Calculated properties

* gaseous AlF3(thf), name: trifluoro(tetrahydrofuran)aluminium: PBE0-D3(BJ)//ωB97X-D3(BJ) (remark: not checked against measurements) ionisation energy (vertical) 11.54 eV, adiabatic ionization energy (AIE) with the cation as a loose complex of fragments 10.39 eV, EA_ad (rearranged anion structure) 1.19 eV, vertical detachment energy of the rearranged anion 4.20 eV
* gas-phase dissociative ionization e⁻ + 4-NCC6H4NH2 → C6H6N (SMILES Nc1cc[c]cc1) + CN⁺ + 2 e⁻, parent molecule: 4-aminobenzonitrile: CCSD(T)//ωB97X-D3(BJ) reaction threshold energy from thermochemistry at 0 K 19.85 eV
* amorphous mixed oxide of indium, gallium and zinc in the atomic proportions 1:1:2, O atom (bonded to 1 In, 1 Ga and 1 Zn; 3.56 Å from the defect) at an O vacancy holding one H (charge -1; as H on metal; the missing O was bonded to 2 Ga and 1 Zn; nearest metals In at 1.8 Å, Zn at 2.1 Å, Ga at 2.7 Å, In at 3.0 Å and Ga at 3.1 Å): r²SCAN (remark: such values missed their lab check; a learned potential made the glass; it may ionize in a larger cell; metals trap two of the electrons, and in HSE06 such forms are almost never as stable as charge +1) ¹⁷O quadrupole coupling C_Q (eQV_zz/h) 4.81 MHz, quadrupole asymmetry parameter η 0.46
* C2/m β-Ga2O3 with 2.78% Br-for-O substitution (1.6×10²¹ dopants per cm³), periodic array of neutral dopants, site beside 3 Ga (1 of them tetrahedral), at the undoped r2SCAN lattice, no spin-orbit coupling: r²SCAN (remark: the same calculation in HSE06 missed its lab check; forms that distort the whole host were lower) rigid-band electron optical mass along [100] of the dopant-free host at the same carrier concentration 0.501 m_0, conductivity effective mass along b for the undoped host with rigid bands filled to the same electron concentration 0.479 m_0, m_opt along c* of the pristine host under rigid-band electron doping to the same carrier concentration 0.475 m_0
* one manganese atom on an unsupported InSe monolayer with one selenium vacancy on the upper side: rev-vdW-DF2 on r2SCAN+rVV10 geometries (remark: not checked against measurements; a trap on the path costs more to leave; from below, a trap on the path costs more to leave; leaving the opening costs more) through-layer migration barrier for an atom landing on the upper face, relative to its landing site 0.65 eV
* amorphous mixed oxide of indium, gallium and zinc in the atomic proportions 4:1:1, O atom (bonded to 3 In and 1 Ga; 3.89 Å from the defect) at interstitial H (charge -1; as a hydroxyl; nearest metals Zn at 2.3 Å, In at 2.5 Å, In at 2.6 Å, In at 2.6 Å and In at 2.8 Å): r²SCAN (remark: such values missed their lab check; a learned potential made the glass; it may ionize in a larger cell; metals trap two of the electrons, and in HSE06 such forms are almost never as stable as charge +1) ¹⁷O quadrupole coupling C_Q (eQV_zz/h) 2.93 MHz, quadrupole asymmetry parameter η 0.27
* a-InGaZnO4 cooled at a rate of 3 × 10¹² K/s, In atom (bonded to 6 O at 2.10 to 2.26 Å), defect-free, quenched sample 7: HSE06 on r2SCAN geometries (remark: such values missed their lab check, which had only other elements; a learned potential made the glass) quadrupole coupling constant C_Q of ¹¹⁵In 198 MHz
* reaction of adsorbed WCl5 with adsorbed Si to form adsorbed WCl4 and adsorbed SiCl on the Si-terminated (112) surface of WSi2 in the tetragonal structure: r2SCAN+rVV10//rev-vdW-DF2 (remark: the same calculation in rev-vdW-DF2 missed its lab check; a lower path, on which other bonds change too, may exist; a reactant or product has no intact minimum) reaction barrier referenced to the separately adsorbed reactants 1.04 eV
* gas-phase reaction MnH(CO)5 → Mn(CO)5 + H: a collision-limit estimate on ωB97M-V//PBE0-D3(BJ) (remark: not checked against measurements) log10 of the upper limit to the high-pressure-limit rate constant (s⁻¹) at 200 °C -14.6, log10 of the upper limit to the high-pressure-limit rate constant (s⁻¹) at 300 °C -9.1, log10 of the upper limit to the high-pressure-limit rate constant (s⁻¹) at 400 °C -5.2
* β-Si3N4 [P63/m], interstitial O next to interstitial O, charge -2, C1 symmetry: HSE06 at r2SCAN's lattice (remark: the defect has a further local mode, which wasn't calculated) mean bond length d_O–Si over 2 bonds of the defect O whose shortest bond to Si is the longer of the two 1.665 Å, minimum O-Si bond distance at the defect site 1.604 Å, N-N bond distance at the defect site 1.431 Å
* hydroxylated m-ZrO2(-111) surface (4.5 bridging OH/nm²), inhibitor layer of 3-hexyne (bound by hexyne + H* → C6H11*), 1.33 nm² cell: ωB97M-V//r2SCAN+rVV10 (remark: r2SCAN+rVV10 missed its lab check on layers' densities and losses; sensitive to the site; this layer may not form) incremental reaction energy per molecule from 0 to 0.8 molecules per nm² -1.86 eV, incremental reaction energy per molecule from 0.8 to 1.5 molecules per nm² -1.99 eV, incremental reaction energy per molecule from 1.5 to 2.3 molecules per nm² -1.83 eV, incremental reaction energy per molecule from 2.3 to 3 molecules per nm² -1.90 eV, incremental reaction energy per molecule from 3 to 3.8 molecules per nm² -1.04 eV
* interstitially N-doped (011) twin boundary in MnP-type NiSi, 3.01 solute atoms per nm²: LAK + Landauer transport (remark: the same calculation in r2SCAN missed its lab check on pure metals' clean boundaries; the solute changed the boundary's structure; may not be converged) segregation-induced change in GB specific resistance 0.17 fΩ m², specific resistance (resistance × area) 2.05 fΩ m², mean probability of electron backscattering at the interface 53.5 %, area-normalized Landauer conductance 0.2607 ×10¹⁵ S/m²
* loss of O⁻ from BOCl2 on gas-phase electron attachment to leave neutral BCl2: B2GP-PLYP-D3(BJ)//ωB97X-D3(BJ) (remark: not checked against measurements) reaction threshold energy from thermochemistry at 0 K 4.32 eV
* clean Rh(111), O atom (in C4H10AlO; bonded to C and Al, and to Rh of the surface) of reacted AlMe2(OiPr) (split into C4H10AlO (on Rh) and CH3 (on Rh)), coverage 1.01 per nm²: PBEsol ΔSCF on r2SCAN+rVV10 geometries (remark: its lab check passed, but had no case like this; other products may be lower) O 1s binding energy (referenced to the Fermi level, calibrated to one measured line) 531.06 eV
* the reaction Al(C2H5)3F* + RuF4* → Al(C2H5)2F* + Ru(C2H5)F4* on Al-terminated RuAl(100): harmonic transition-state theory on RPBE//rev-vdW-DF2 (remark: the barrier may be too low, as DFT didn't follow the whole path) log10 of the forward rate coefficient in s⁻¹ per surface site at 200 °C, for unit coverages of the reactants -0.5, log10 of the forward rate coefficient in s⁻¹ per surface site at 300 °C, for unit coverages of the reactants 1.9, log10 of the forward rate coefficient in s⁻¹ per surface site at 400 °C, for unit coverages of the reactants 3.6, log₁₀(k_−1/s⁻¹), reverse step, per site with θ = 1 for each reacting adsorbate, T = 300 °C 2.1
* Mo-doped monoclinic HfO2 (P21/c) with 6.25% of cation sites doped and charge-compensating cation vacancies on 3.12% of cation sites, stress-free, one quasi-random Hf29Mo2O64 cell: r²SCAN (remark: not checked against measurements) minimum pseudocubic lattice parameter 5.107 Å, middle pseudocubic lattice parameter 5.175 Å, maximum pseudocubic lattice parameter 5.270 Å